DFT results

| crystal | system | functional | remark | ΔEB(Sb 3d) relative to Sb_Ge (q = +1) [eV] |
|---|---|---|---|---|
| rutile GeO2 | Ga_Ge–Sb_Ge center, charge 0, atom: Sb with 6 O at 1.93 to 1.97 Å, part of the defect | HSE06 ΔSCF on r²SCAN geometries | such values missed their lab check, which had only other elements | -0.47 |